DFT results

| crystal | method | remark | static dielectric constant ε_0 |
|---|---|---|---|
| amorphous Al-Zr-O-N (cation ratio Al:Zr = 89:11, N/(N+O) = 0.2) | r2SCAN meta-GGA | a learned potential made the glass | 10.5 |
| amorphous Si50Al25Ti25 oxide | r2SCAN meta-GGA | a learned potential made the glass | 6.74 |
| amorphous ZnAlSnOx (Zn:Al:Sn = 74:18:8) | r2SCAN meta-GGA | a learned potential made the glass | 11.7 |
| amorphous Hf61Al29Si10 oxide | r2SCAN meta-GGA | a learned potential made the glass | 15.1 |
| amorphous HfNbLaSiOx (Hf:Nb:La:Si = 45:29:18:8) | r2SCAN meta-GGA | a learned potential made the glass | 18.6 |
| amorphous Ge–Te–Se–S (5 at.% Ge, 5 at.% Te, 19 at.% Se and 71 at.% S) | r2SCAN meta-GGA | a learned potential made the glass | 5.92 |
| amorphous Y oxynitride with 7% N | r2SCAN meta-GGA | a learned potential made the glass | 18.9 |
| amorphous SnAlSiOx (Sn:Al:Si = 59:23:18) | r2SCAN meta-GGA | a learned potential made the glass | 10.9 |
| amorphous Ta53Ba47 oxide | r2SCAN meta-GGA | a learned potential made the glass | 13.8 |
| amorphous SiCN (atomic ratio Si:C:N = 44:24:32, density 2.489 g/cm³) | r2SCAN meta-GGA | a learned potential made the glass | 9.33 |
| amorphous AlZrHfYOx (Al:Zr:Hf:Y = 59:26:10:5) | r2SCAN meta-GGA | a learned potential made the glass | 13.5 |
| amorphous Hf70La23Al7 oxynitride with 43% N | r2SCAN meta-GGA | a learned potential made the glass | 23.0 |